First-principles data

crystal & space group & method & result & experiment \\
\hline
BHf$_4$Ni & #11 & r2SCAN meta-GGA & volumetric mass density 12.39 g/cm^3; E$_{compound}$ − E$_{competing}$ phases 119 meV/atom; cohesive energy 6.36 eV per atom; density of states at the Fermi level 0.67 per eV per atom & - \\
Ba$_2$MoN$_3$ & #64 & r2SCAN meta-GGA & volumetric mass density 5.80 g/cm^3; E$_{compound}$ − E$_{competing}$ phases 32 meV/atom; cohesive energy 5.01 eV per atom; density of states at the Fermi level 0.37 per eV per atom & - \\
O$_2$Te & #62 & r2SCAN+D4 & volumetric mass density 6.15 g/cm^3; E$_{compound}$ − E$_{competing}$ phases 71 meV/atom & O2Te (tetragonal 422, P41212): density = 5990 kg/m³ \\
BiF$_3$Sc$_2$ & #12 & r2SCAN+rVV10 & volumetric mass density 5.76 g/cm^3; E$_{compound}$ − E$_{competing}$ phases 120 meV/atom; cohesive energy 5.29 eV per atom & - \\
YGeO3 & P21/c & r2SCAN meta-GGA & volumetric mass density 4.44 g/cm^3; E$_{compound}$ − E$_{competing}$ phases 197 meV/atom; cohesive energy 5.95 eV per atom & - \\
SrMnWO6 & P21/m & r2SCAN+U & volumetric mass density 5.29 g/cm^3; E$_{compound}$ − E$_{competing}$ phases 132 meV/atom & - \\
AgBa$_2$O$_4$Sc & #123 & r2SCAN meta-GGA & volumetric mass density 5.71 g/cm^3; E$_{compound}$ − E$_{competing}$ phases -12 meV/atom; cohesive energy 5.49 eV per atom & - \\
InTaF3 & P1 & r2SCAN meta-GGA & volumetric mass density 6.65 g/cm^3; E$_{compound}$ − E$_{competing}$ phases 39 meV/atom; cohesive energy 5.07 eV per atom; density of states at the Fermi level 0.12 per eV per atom & - \\
CrRhV$_4$ & #156 & r2SCAN meta-GGA & volumetric mass density 7.62 g/cm^3; E$_{compound}$ − E$_{competing}$ phases 58 meV/atom; cohesive energy 4.80 eV per atom; density of states at the Fermi level 0.56 per eV per atom & - \\
N$_2$Pa & #225 & r2SCAN meta-GGA & volumetric mass density 10.77 g/cm^3; E$_{compound}$ − E$_{competing}$ phases 296 meV/atom; cohesive energy 6.74 eV per atom; density of states at the Fermi level 0.63 per eV per atom & - \\
BN$_3$Zn$_3$ & #198 & r2SCAN meta-GGA & volumetric mass density 5.30 g/cm^3; E$_{compound}$ − E$_{competing}$ phases 69 meV/atom; cohesive energy 3.91 eV per atom & - \\
AgCsI$_2$ & #63 & r2SCAN meta-GGA & volumetric mass density 4.93 g/cm^3; E$_{compound}$ − E$_{competing}$ phases 18 meV/atom; cohesive energy 2.57 eV per atom & - \\
Au$_2$CrO$_6$Pt & #201 & r2SCAN+U & volumetric mass density 11.18 g/cm^3; E$_{compound}$ − E$_{competing}$ phases 100 meV/atom & - \\
hcp Ru & P63/mmc & r2SCAN meta-GGA & volumetric mass density 12.44 g/cm^3; cohesive energy 6.30 eV per atom; density of states at the Fermi level 0.773 per eV per atom & density = 12.4 g/cm³ (hcp, 293 K), cohesive energy = 642.7 kJ/mol, or 6.661 eV per atom (atomisation enthalpy at 298 K) \\
BaSb$_2$V$_2$ & #6 & r2SCAN meta-GGA & volumetric mass density 5.93 g/cm^3; E$_{compound}$ − E$_{competing}$ phases 71 meV/atom; cohesive energy 3.89 eV per atom; density of states at the Fermi level 0.47 per eV per atom & - \\
ZnNiSb2O5 & P-1 & r2SCAN+U+rVV10 & volumetric mass density 5.94 g/cm^3; E$_{compound}$ − E$_{competing}$ phases 65 meV/atom & - \\